DFT results

Formula; Symmetry; System; Functional; Result
Nb2PdAl3; P63/mmc; Ti substituting for Nb, 1 in 12; DFT (r2SCAN); "lattice constant a 5.205 Å; lattice constant c 7.963 Å; mean distance from the doped site to its 16 nearest neighbours 3.022 Å; change in volume per atom 0.002 %"
2H-YCuO2; -; substitutional Ag impurity at the Cu site (Ag_Cu), site fraction 1/8; DFT (r2SCAN); "lattice constant a 3.527 Å; lattice constant c 11.49 Å; mean distance from the doped site to its 2 nearest neighbours 2.016 Å; change in volume per atom 0.808 %"
In5AlP4As2; Pm; Te substituting for P (site 3 of 4), 1 in 16; DFT (r2SCAN); "lattice constant a 5.947 Å; lattice constant b 4.196 Å; lattice constant c 12.57 Å; mean distance from the doped site to its 4 nearest neighbours 2.865 Å; change in volume per atom 1.957 %"
Lu3BiO3; C2/m; substitutional Sn impurity at the Bi site (Sn_Bi), site fraction 1/4; DFT (r2SCAN); "lattice constant a 12.96 Å; lattice constant b 3.689 Å; lattice constant c 11.69 Å; mean distance from the doped site to its 21 nearest neighbours 3.543 Å; change in volume per atom 0.213 %"